Computed values

B2 OsZr by AM05 (remark: doubtful) -> mean Fermi velocity 7.248 10⁵ m/s
Al2As3B (#119), -0.5% (110) biaxial strain by PET-MAD-S 1.6 (machine-learned potential) -> mean lattice thermal conductivity at 300 K 60.14 W/(m K), lattice thermal conductivity across the c axis at 300 K 67.92 W/(m K), mean lattice thermal conductivity at 300 K with a single isotope of each element 60.69 W/(m K)